Al₂HfO₆Pb (space group Imm2) was studied in DFT-PBEsol, where its direction-averaged hole mass mh (harmonic mean) equals 1.226 m0.